t-ZrO2 (100) slab in vacuum (P42/nmc, 8 cation layers), orientation given for a 3.6 × 3.6 × 5.2 Å bulk cell, 2×1 slab cell, adsorbate-free | r²SCAN+rVV10 (remark: not checked against measurements; it may have no barrier to the lower form; only metastable; the k-mesh can miss a band edge) | IP (surface with the higher vacuum level): 6.94 eV | surface ionization potential on the side where the vacuum level lies lower: 5.60 eV | χ (face with higher E_vac): 3.93 eV | χ (surface with lower E_vac): 2.59 eV | calculated energy gap (counting any surface states): 3.01 eV
unsupported (101) nanosheet comprising 8 cationic layers of orthorhombic Pca21-Hf0.5Zr0.5O2, polarization along the c axis, alternating Hf/Zr layers, coverage of 3 HCl per 37 Å² on each surface | r²SCAN+rVV10 (remark: not checked against measurements; it may have no barrier to the lower form; sensitive to the arrangement of H; only metastable; the k-mesh can miss a band edge) | IE (positive polar face): 7.06 eV | ionization energy of the negative polar surface: 7.56 eV | P+ surface electron affinity: 4.32 eV | electron affinity (EA) on the face with negative polarisation charge: 4.81 eV | calculated energy gap (counting any surface states): 2.75 eV
a free-standing (001) film of 6 cation layers cut from polar orthorhombic (Pca21) ZrO2, polar axis c, 1×2 cell, with 2 × (OH⁻ added on the positive face and H⁺ added on the negative face), doped with 2 Gd for Zr and 1 O vacancy per 53 Å² cell, dopants in the outermost cation layer at the polarization's positive face | one-shot HSE06 on r²SCAN+rVV10 orbitals and geometries (remark: not checked against measurements; includes a lasting rearrangement of the host; sensitive to the arrangement of H; the k-mesh can miss a band edge; 4f levels left out) | IE (positive polar face): 7.30 eV | ionization energy of the negative polar surface: 6.29 eV | P+ surface electron affinity: 2.32 eV | electron affinity (EA) on the face with negative polarisation charge: 1.30 eV | calculated energy gap (counting any surface states): 4.98 eV
unsupported (001) nanosheet comprising 6 cationic layers of orthorhombic Pca21-ZrO2, c-axis polarization, 1×2 cell (53 Å²) containing 1 O vacancy and 1 Zn in place of Zr, the dopants in the outermost cation plane on the P+ side, with 2 OH⁻ adsorbed on P+ and 2 H⁺ on P− | one-shot HSE06 on r²SCAN+rVV10 orbitals and geometries (remark: not checked against measurements; the doped film is only metastable; sensitive to the arrangement of H; the k-mesh can miss a band edge) | IE (positive polar face): 7.94 eV | ionization energy of the negative polar surface: 6.34 eV | P+ surface electron affinity: 3.20 eV | electron affinity (EA) on the face with negative polarisation charge: 1.60 eV | calculated energy gap (counting any surface states): 4.74 eV
a free-standing (110) film of 6 cation layers cut from rutile (P42/mnm) TiO2, 2×1 cell, bare, doped with 1 N for O and 1 F for O per 38 Å² cell, dopants in the middle layers | one-shot HSE06 on r²SCAN+rVV10 orbitals and geometries (remark: not checked against measurements; the k-mesh can miss a band edge) | IP (surface with the higher vacuum level): 8.17 eV | surface ionization potential on the side where the vacuum level lies lower: 8.04 eV
isolated GaN(110) slab of 10 cation planes built from the B1 (Fm-3m) phase, 2×2 surface unit cell, area 50 Å², H2O adsorbed on both sides, 5 on each | r²SCAN+rVV10 (remark: the same calculation in HSE06 missed its lab check; sensitive to the arrangement of H; the k-mesh can miss a band edge) | mean bulk-based ionization potential (IP) of the top and bottom surfaces: 3.50 eV
isolated slab with 8 metal-atom layers built from bulk P21/c HfO2 in the (011) orientation, both surfaces substituted, each with 1 × (3 O → 2 N) per 37 Å² | HSE06 on r²SCAN+rVV10 geometries (remark: this method missed its lab check; the k-mesh can miss a band edge) | mean bulk-based ionization potential (IP) of the top and bottom surfaces: 5.92 eV
t-ZrO2 (101) slab in vacuum (P42/nmc, 6 cation layers), unpassivated, 1 substitutional Ta on Zr and 1 N on O per 45 Å² cell in cation layer 1 from the surface, orientation indexed to a = 3.6 Å, b = 3.6 Å, c = 5.2 Å | one-shot HSE06 on r²SCAN+rVV10 orbitals and geometries (remark: not checked against measurements; the k-mesh can miss a band edge) | ionization energy of the surface near the dopants: 7.47 eV | ionisation energy of the far face: 7.57 eV | electron affinity (EA) at the face closest to the dopants: 2.33 eV | EA (far face): 2.43 eV | calculated energy gap (counting any surface states): 5.14 eV
a free-standing (100) film of 6 cation layers cut from polar orthorhombic (Pca21) ZrO2, polar axis c, 1×2 cell, bare, doped with 2 Dy for Zr and 1 O vacancy per 51 Å² cell, dopants in the second cation layer | one-shot HSE06 on r²SCAN+rVV10 orbitals and geometries (remark: not checked against measurements; the doped film is only metastable; the k-mesh can miss a band edge; 4f levels left out) | ionization energy of the surface near the dopants: 7.96 eV | ionisation energy of the far face: 8.34 eV | electron affinity (EA) at the face closest to the dopants: 2.97 eV | EA (far face): 3.35 eV | calculated energy gap (counting any surface states): 4.99 eV
free-standing α-Ga2O3(10-10) slab (corundum, R-3c) with 9 cation layers, indices in the a, b, c = 5.0, 5.0, 13.4 Å setting, adsorbate-free | one-shot HSE06 on r²SCAN+rVV10 orbitals and geometries (remark: not checked against measurements; the k-mesh can miss a band edge) | VBM depth below the mean vacuum level of the two faces: 7.97 eV | average electron affinity (EA) of the top and bottom surfaces: 4.33 eV | calculated energy gap (counting any surface states): 3.64 eV
a free-standing (-111) film of 6 cation layers cut from monoclinic (P21/c) ZrO2, with 2 H2O taken up on each face, doped with 1 Ge for Zr per 44 Å² cell, dopants in the second cation layer | one-shot HSE06 on r²SCAN+rVV10 orbitals and geometries (remark: not checked against measurements; sensitive to the arrangement of H; the k-mesh can miss a band edge) | ionization energy of the surface near the dopants: 7.29 eV | ionisation energy of the far face: 7.28 eV | electron affinity (EA) at the face closest to the dopants: 2.12 eV | EA (far face): 2.12 eV | calculated energy gap (counting any surface states): 5.17 eV
freestanding rutile-type SnO2 (P42/mnm) nanosheet with (110) faces and a thickness of 6 cation layers, 2×1 cell, bare, 1 Ti_Sn per 43 Å² cell, dopants in the outermost cation layer | r²SCAN+rVV10 (remark: not checked against measurements; the k-mesh can miss a band edge) | ionization energy of the surface near the dopants: 7.18 eV | ionisation energy of the far face: 7.77 eV | electron affinity (EA) at the face closest to the dopants: 5.87 eV | EA (far face): 6.46 eV | calculated energy gap (counting any surface states): 1.31 eV
unsupported (010) nanosheet comprising 6 cationic layers of orthorhombic Pca21-Hf0.5Zr0.5O2, polar axis c, Hf and Zr in alternate planes, 2×1 cell, bare, doped with 2 La for Hf and 1 O vacancy per 53 Å² cell, dopants in the outermost cation layer | one-shot HSE06 on r²SCAN+rVV10 orbitals and geometries (remark: not checked against measurements; includes a lasting rearrangement of the host; the k-mesh can miss a band edge) | ionization energy of the surface near the dopants: 6.63 eV | ionisation energy of the far face: 8.84 eV | electron affinity (EA) at the face closest to the dopants: 1.39 eV | EA (far face): 3.60 eV | calculated energy gap (counting any surface states): 5.24 eV
free-standing (11-20) La2O3 slab (hexagonal, P-3m1) comprising 8 cation layers, indexed with a = 3.9 Å, b = 3.9 Å, c = 6.1 Å, coverage of 4 H2O per 41 Å² on each surface | one-shot HSE06 on r²SCAN+rVV10 orbitals and geometries (remark: this method missed its lab check; some molecules are loosely bound and turn easily; sensitive to the arrangement of H; the k-mesh can miss a band edge) | ionization energy from the bulk VBM at the surface with the higher vacuum level: 6.34 eV | E_vac − E_VBM(bulk) on the side with the lower vacuum level: 6.16 eV
a free-standing (111) film of 6 cation layers cut from monoclinic (P21/c) HfO2, bare, doped with 1 Si for Hf per 49 Å² cell, dopants in the middle layers | r²SCAN+rVV10 (remark: not checked against measurements; the k-mesh can miss a band edge) | IP (surface with the higher vacuum level): 7.16 eV | surface ionization potential on the side where the vacuum level lies lower: 6.87 eV | χ (face with higher E_vac): 2.77 eV | χ (surface with lower E_vac): 2.48 eV | calculated energy gap (counting any surface states): 4.39 eV
(10-10)-cut slab of B4 (wurtzite, P63mc) AlN with 6 cationic layers and vacuum on both sides, 3×2 cell, bare, 1 In_Al per 92 Å² cell, dopants in the second cation layer | r²SCAN+rVV10 (remark: not checked against measurements; the k-mesh can miss a band edge) | ionization energy of the surface near the dopants: 5.76 eV | ionisation energy of the far face: 5.84 eV | electron affinity (EA) at the face closest to the dopants: 2.69 eV | EA (far face): 2.77 eV | calculated energy gap (counting any surface states): 3.08 eV